Simulation summary

At the HSE level, potassium fluoroberyllate [Pnma] shows a calculated energy band gap of 9.6 eV.
At the HSE level, BaSbO3Br [R-3] shows a calculated Eg^dir of 4.18 eV.
At the r2SCAN+rVV10 level, CsRb2I6Br [Cm] shows a D_calc of 4.33 g/cm³, an E_compound − E_competing phases of 62 meV/atom and an E_coh of 2.34 eV/atom.
At the r²SCAN level, BaCuPb [P63/mmc] shows a heat of formation of -0.4 eV/atom.
At the r²SCAN level, MgZn5O6 [P3m1] shows a D_calc of 5.24 g/cm³, an E_compound − E_competing phases of 18 meV/atom and an E_coh of 4.02 eV/atom.
At the rev-vdW-DF2 level, NaZn4P3 [P4/mmm] shows a heat of formation of -0.2 eV/atom.
According to r²SCAN, rock-salt CsBr [Fm-3m] (no spin) has a V/N of 49 Å³ per atom.
At the r²SCAN level, Nb3Ru [P4/mmm] shows a heat of formation of -0.2 eV/atom.
According to r²SCAN, SrSn2As2 [R-3m] has a calculated energy band gap of 0.0 eV.
According to r2SCAN+rVV10, K2Zn2O3 [P21/c] has a D_calc of 4.18 g/cm³, an E_compound − E_competing phases of -1 meV/atom and an E_coh of 3.55 eV/atom.
At the r²SCAN level, K3Pt4Au11 [P6/mmm] shows a net spin moment of 0.0 μB per atom.
At the r²SCAN level, GaTeCl [Pnnm] shows a conduction-band density of states effective mass of 1.73 m_e, a minimum directional electron effective mass of 0.22 m_e, an effective electron mass mn* in the direction of largest mass of 4.24 m_e, a vertical energy gap from the conduction band edge to the next band up of 0.12 eV, a hole density-of-states effective mass of 0.70 m_e and an effective hole mass mh* along the direction of smallest mass of 0.22 m_e.